r2SCAN+rVV10 run on amorphous SiBCN with 8 at.% H (Si₂₈B₂₄N₅₄C₈H₁₀ model), reaction B-C + H2O → B-OH + H-C of one molecule with one B-C bond, at one 1.42 Å bond picked for a low transition state, with the attacked B bonded to 1 N and 1 C, and the leaving C to 1 B and 2 Si at angles of 117° and 125° to the bond, before the molecule comes (remark: the glass is a bond-switching model) finished: net Bader charge of the boron atom under attack = 2.06 e, leaving C Bader charge = -2.62 e
r2SCAN+rVV10 run on amorphous BN with sp² bonding, reaction B-N + NH3 → B-NH2 + H-N of one molecule with one B-N bond, at one 1.51 Å bond picked for a low transition state and for a low product, with the attacked B bonded to 3 N, and the leaving N to 3 B at angles of 105° and 135° to the bond, with the molecule beside it, before it reacts (remark: the glass is a bond-switching model; the molecule is no longer intact at the start) finished: net Bader charge of the boron atom under attack = 2.28 e, leaving N Bader charge = -2.15 e, Bader charge q of the N from the incoming molecule = -1.52 e, Bader charge of the transferred hydrogen = 0.46 e
r2SCAN+rVV10 run on borophosphosilicate glass with three B and two P to 14 Si (modelled as Si28B6P4O75), reaction B-O + HF → B-F + H-O of one molecule with one B-O bond, at one 1.37 Å bond picked for a low transition state, with the attacked B bonded to 3 O, and the leaving O to 1 B and 1 Si at an angle of 127° to the bond, in the product (remark: the glass is a bond-switching model) finished: net Bader charge of the boron atom under attack = 2.45 e, leaving O Bader charge = -1.47 e, Bader charge q of the F from the incoming molecule = -0.85 e, Bader charge of the transferred hydrogen = 0.67 e